Calculated properties

Hf-substituted anatase TiO2 (6 Hf on Ti sites per 8 formula units), one quasi-random cell, stress-free, space group C2/m, the ideal anatase cell's axes a ≤ b, single domain at 0 K and fixed strain | LDA (remark: the same calculation in r2SCAN+rVV10 missed its lab check) | average static dielectric constant: 18.3 | static relative permittivity along the a axis: 20.7 | static relative permittivity along the b axis: 19.9 | static dielectric tensor component εcc: 14.2
monoclinic P21/c phase of Hf0.25Zr0.75O2 with 3.12% uncompensated vacancies on the O sublattice, stress-free, one quasi-random Zr24Hf8O62 cell | r²SCAN (remark: not checked against measurements) | mean static k value at fixed strain: 19.7 | average high-frequency dielectric constant ε∞: 5.34 | lowest principal low-frequency permittivity at constant strain, electronic plus ionic: 16.1 | intermediate principal clamped static permittivity ε^S: 20.6 | highest principal static relative permittivity at constant strain: 22.3
t-Hf0.5Zr0.5O2:Cr (P42/nmc) with 18.8% Cr on the cation sublattice and 4.69% charge-compensating V_O on the O sublattice, stress-free, one quasi-random Hf13Zr13Cr6O61 cell | HSE (remark: the same calculation in r2SCAN+rVV10 missed its lab check; the tetragonal cell is distorted, and is tetragonal only on average) | mean static k value at fixed strain: 27.1 | lowest principal low-frequency permittivity at constant strain, electronic plus ionic: 20.5 | intermediate principal clamped static permittivity ε^S: 26.3 | highest principal static relative permittivity at constant strain: 34.5
t-Hf0.5Zr0.5O2:Ga (P42/nmc) with 12.5% Ga on the cation sublattice and 3.12% charge-compensating V_O on the O sublattice, clamped to the polar phase's (001) plane at -2% biaxial strain, in its own lowest orientation, one quasi-random Hf14Zr14Ga4O62 cell | r²SCAN+rVV10 (remark: this method missed its lab check; the tetragonal cell is distorted, and is tetragonal only on average) | mean static k value at fixed strain: 25.9 | static ε^S33 in the film frame, with the fourfold axis in the film plane: 28.4 | lowest principal low-frequency permittivity at constant strain, electronic plus ionic: 23.3 | intermediate principal clamped static permittivity ε^S: 25.6 | highest principal static relative permittivity at constant strain: 28.9
polar orthorhombic (Pca21) ZrO2 with Ni on 3.12% of the cation sites and compensating vacancies on 1.56% of the O sites, stress-free, one quasi-random Zr31NiO63 cell | GGA-PBEsol | mean static k value at fixed strain: 25.8 | static relative permittivity εr along the long axis a at constant strain: 22.3 | static dielectric constant along b at fixed strain: 27.9 | ε33^S (static, polar axis c): 27.3
t-phase HfO2 (space group P42/nmc) with 12.5 cation% Ce, clamped to the polar phase's (111) plane at 0% biaxial strain, in its own lowest orientation, one quasi-random Hf28Ce4O64 cell | GGA-PBEsol (remark: the same calculation in r2SCAN+rVV10 missed its lab check; the tetragonal cell is distorted, and is tetragonal only on average) | mean static k value at fixed strain: 28.4 | clamped out-of-plane static dielectric constant, with the fourfold axis tilted about 55° from the normal: 28.5 | lowest principal low-frequency permittivity at constant strain, electronic plus ionic: 25.3 | intermediate principal clamped static permittivity ε^S: 28.2 | highest principal static relative permittivity at constant strain: 31.6
anatase TiO2 with 2 Y for Ti and 2 F for O in 8 formula units, lowest arrangement found, stress-free, space group P-1, the ideal anatase cell's axes a ≤ b, single domain at 0 K and fixed strain | LDA (remark: the same calculation in r2SCAN+rVV10 missed its lab check; the anatase cell is partly reconstructed) | average static dielectric constant: 41.9 | static relative permittivity along the a axis: 41.1 | static relative permittivity along the b axis: 57.2 | static dielectric tensor component εcc: 27.4
P21/c HfO2 co-doped with 6.25% La and 3.12% Si on the cation sublattice, charge-compensated by vacancies on 1.56% of O sites, stress-free, one quasi-random Hf29La2SiO63 cell | GGA-PBEsol | mean static k value at fixed strain: 19.0 | lowest principal low-frequency permittivity at constant strain, electronic plus ionic: 15.8 | intermediate principal clamped static permittivity ε^S: 19.4 | highest principal static relative permittivity at constant strain: 21.8